Simulation summary

Nb5Ge3 [I4/mcm], r2SCAN structure by r²SCAN => Fermi velocity averaged over the Fermi surface 3.62 ×10⁵ m/s